First-principles data

| formula | space group | theory | remark | result | expt. |
|---|---|---|---|---|---|
| Br2 Ge2 S3 | No. 147 | r2SCAN+D4 | - | ΔH_f -0.5 eV/atom | - |
| α-TiNBr | Pmmn | G0W0 with the Wannier-Mott model (from r2SCAN) | - | lowest direct exciton energy (G0W0+BSE) 1.45 eV | - |
| F7 La1 Sn1 | No. 59 | hybrid DFT (HSE06) | - | computed energy band gap 7.0 eV | - |
| Mg2ScCr3S8 | R-3m | hybrid DFT (HSE06) | - | computed E_g^dir 2.89 eV | - |
| Gd1 Ni3 Sn3 Ti2 | No. 156 | DFT (r2SCAN) | - | computed energy band gap 0.0 eV | - |
| Tl4Ba3O5 | R-3m | r2SCAN+rVV10 | - | V/N 22 Å3/atom | - |
| Ba2 Ca1 O6 Te1 | No. 225 | AFQMC on the volume (against r2SCAN) | - | AFQMC volume correction -0.9 % | - |
| Al1 O4 Ta1 | No. 65 | hybrid DFT (HSE06) | - | computed E_g^dir 3.49 eV | - |
| Mg1 Mn2 O6 Re1 | No. 146 | PBE+U | - | crystal density 6.00 g/cc; DOS at the Fermi level 0.38 per eV per atom | - |
| scheelite LiHoF4 | - | r2SCAN+rVV10 | - | crystal density 5.96 g/cc; formation energy ΔE_cp relative to the most competing phases 1 meV atom⁻¹ | density 5.72 g/cm³ (scheelite) |
| As3 Be2 Mn2 Rb1 | No. 99 | r2SCAN+rVV10 | - | maximum local moment m_max 3.81 μB; magnetization 0.00 T; energy by which FM order is favored over the best competing order -446.2 meV per magnetic atom | - |
| Ag1 F4 K2 | No. 14 | r2SCAN+rVV10 | the magnetic order is undecided | total magnetic moment per atom 0.1 μB/atom | - |